Calculated properties

| formula | space group | theory | result |
|---|---|---|---|
| O14Ta3Tl3Zn2 | R-3m | r²SCAN+rVV10 | modulus of rigidity 62 GPa; Young's modulus E 165 GPa |
| Bi4K3Se2Y5 | R-3m | r²SCAN+rVV10 | ΔHf -1.21 eV per atom |